Simulation summary

| crystal | symmetry | method | result |
|---|---|---|---|
| Ac2MgSnO6 | P21/c | r2SCAN | electron density of states mass 0.40 m_e; effective density of conduction states at 300 K 6.4e+18 per cm³; distance to the next conduction band 0.73 eV; hole mass 2.0 m_e; hole density of states mass 1.9 m_e; effective density of valence states at 300 K 6.4e+19 per cm³ |
| Ta3TeI7 | P63mc | r2SCAN+rVV10 | electron density of states mass 1.2 m_e; effective density of conduction states at 300 K 3.4e+19 per cm³; distance to the next conduction band 0.24 eV; hole mass 8.9 m_e; hole density of states mass 14 m_e; effective density of valence states at 300 K 1.3e+21 per cm³ |
| Y2SiBr2 | P-3m1 | r2SCAN+rVV10 | electron density of states mass 1.1 m_e; effective density of conduction states at 300 K 2.7e+19 per cm³; distance to the next conduction band 2.53 eV; hole mass 1.1 m_e; hole density of states mass 2.4 m_e; effective density of valence states at 300 K 9.6e+19 per cm³ |
| Fr4CmO4 | C2/m | r2SCAN+rVV10 | electron density of states mass 8.1 m_e; effective density of conduction states at 300 K 5.8e+20 per cm³; distance to the next conduction band of its spin 0.50 eV; hole mass 7.0 m_e; hole density of states mass 8.1 m_e; effective density of valence states at 300 K 5.8e+20 per cm³ |
| C19H30I2N5Rh | P1 | r2SCAN+rVV10 | electron density of states mass 10 m_e; effective density of conduction states at 300 K 8.4e+20 per cm³; distance to the next conduction band 0.29 eV; hole mass 15 m_e; hole density of states mass 8.4 m_e; effective density of valence states at 300 K 6.1e+20 per cm³ |
| K3Sm2ErS6 | C2/m | r2SCAN+rVV10 | electron density of states mass 1.4 m_e; effective density of conduction states at 300 K 4.1e+19 per cm³; distance to the next conduction band 0.46 eV; hole mass 0.89 m_e; hole density of states mass 1.7 m_e; effective density of valence states at 300 K 5.3e+19 per cm³ |
| K4MgPu3O12 | Im-3m | r2SCAN | electron density of states mass 9.4 m_e; effective density of conduction states at 300 K 7.3e+20 per cm³; distance to the next conduction band of its spin 0.00 eV; distance to the conduction bottom of the other spin 1.06 eV; hole mass 1.3 m_e; hole density of states mass 1.2 m_e |
| Na2Co2B12O21 | C2/c | r2SCAN+U | electron density of states mass 28 m_e; effective density of conduction states at 300 K 3.7e+21 per cm³; distance to the next conduction band of its spin 0.00 eV; hole density of states mass 14 m_e; effective density of valence states at 300 K 1.3e+21 per cm³; distance to the next valence band of its spin 0.00 eV |
| C24H38N6O4P2PdS4 | P-1 | r2SCAN+rVV10 | electron density of states mass 7.6 m_e; effective density of conduction states at 300 K 5.2e+20 per cm³; distance to the next conduction band 0.68 eV; hole density of states mass 14 m_e; effective density of valence states at 300 K 1.3e+21 per cm³; distance to the next valence band 0.18 eV |
| Sr2MnF6 | P42/mnm | r2SCAN+U | electron density of states mass 0.35 m_e; effective density of conduction states at 300 K 5.2e+18 per cm³; distance to the next conduction band of its spin 1.10 eV; distance to the conduction bottom of the other spin 0.27 eV; hole mass 14 m_e; hole density of states mass 13 m_e |
| SrCa2NpN4 | Imma | r2SCAN | electron density of states mass 9.0 m_e; effective density of conduction states at 300 K 6.8e+20 per cm³; distance to the next conduction band of its spin 0.00 eV; hole mass 0.96 m_e; hole density of states mass 0.93 m_e; effective density of valence states at 300 K 2.3e+19 per cm³ |
| Tl2V8O21 | C2/m | r2SCAN | electron density of states mass 3.0 m_e; effective density of conduction states at 300 K 1.3e+20 per cm³; distance to the next conduction band 0.32 eV; hole mass 4.3 m_e; hole density of states mass 6.7 m_e; effective density of valence states at 300 K 4.4e+20 per cm³ |
| Ba7Mn(BO3)6 | R-3 | r2SCAN+U | electron density of states mass 20 m_e; effective density of conduction states at 300 K 2.3e+21 per cm³; distance to the next conduction band of its spin 0.00 eV; distance to the conduction bottom of the other spin 1.19 eV; hole mass 7.8 m_e; hole density of states mass 11 m_e |
| Cs2RbMgI5 | Immm | r2SCAN+rVV10 | electron density of states mass 0.40 m_e; effective density of conduction states at 300 K 6.5e+18 per cm³; distance to the next conduction band 0.39 eV; hole mass 1.4 m_e; hole density of states mass 5.2 m_e; effective density of valence states at 300 K 3e+20 per cm³ |
| Li14MgSi4 | I-42d | r2SCAN | electron density of states mass 0.92 m_e; effective density of conduction states at 300 K 2.2e+19 per cm³; distance to the next conduction band 0.00 eV; hole mass 1.0 m_e; hole density of states mass 1.6 m_e; effective density of valence states at 300 K 5.2e+19 per cm³ |
| Tl2PrPmSe4 | P2/m | r2SCAN+rVV10 | electron density of states mass 1.3 m_e; effective density of conduction states at 300 K 3.8e+19 per cm³; distance to the next conduction band 0.05 eV; hole mass 0.29 m_e; hole density of states mass 0.29 m_e; effective density of valence states at 300 K 3.9e+18 per cm³ |
| Y5V2O12 | C2/m | r2SCAN+U | electron density of states mass 7.9 m_e; effective density of conduction states at 300 K 5.6e+20 per cm³; distance to the next conduction band of its spin 0.39 eV; hole mass 9.4 m_e; hole density of states mass 10 m_e; effective density of valence states at 300 K 8e+20 per cm³ |
| RhOF | P21 | r2SCAN | electron density of states mass 4.2 m_e; effective density of conduction states at 300 K 2.1e+20 per cm³; distance to the next conduction band of its spin 0.00 eV; hole mass 2.7 m_e; hole density of states mass 4.0 m_e; effective density of valence states at 300 K 2e+20 per cm³ |
| CuMnP2O7 | C2 | r2SCAN+U | electron density of states mass 12 m_e; effective density of conduction states at 300 K 1e+21 per cm³; distance to the next conduction band of its spin 3.81 eV; hole mass 9.5 m_e; hole density of states mass 10 m_e; effective density of valence states at 300 K 8e+20 per cm³ |
| Cs2SrEuBi2 | P-4m2 | r2SCAN+rVV10 | electron density of states mass 0.25 m_e; effective density of conduction states at 300 K 3.1e+18 per cm³; distance to the next conduction band of its spin 0.41 eV; distance to the next valence band of its spin 0.00 eV |
| Cs7Co4Se8 | C2/c | r2SCAN+rVV10 | electron density of states mass 14 m_e; effective density of conduction states at 300 K 1.3e+21 per cm³; distance to the next conduction band of its spin 0.00 eV; hole mass 47 m_e; hole density of states mass 8.5 m_e; effective density of valence states at 300 K 6.2e+20 per cm³ |
| C10H18Cl2CoN6 | P-1 | r2SCAN+rVV10 | electron density of states mass 18 m_e; effective density of conduction states at 300 K 1.9e+21 per cm³; distance to the next conduction band of its spin 0.34 eV; hole mass 31 m_e; hole density of states mass 11 m_e; effective density of valence states at 300 K 8.8e+20 per cm³ |
| Pb2SiSe4 | P21/c | r2SCAN+rVV10 | electron density of states mass 1.0 m_e; effective density of conduction states at 300 K 2.6e+19 per cm³; distance to the next conduction band 0.01 eV; hole mass 1.0 m_e; hole density of states mass 2.5 m_e; effective density of valence states at 300 K 1e+20 per cm³ |
| CdHfGeO5 | C2/c | r2SCAN | electron density of states mass 0.38 m_e; effective density of conduction states at 300 K 6e+18 per cm³; distance to the next conduction band 2.15 eV; hole mass 4.2 m_e; hole density of states mass 10 m_e; effective density of valence states at 300 K 8.2e+20 per cm³ |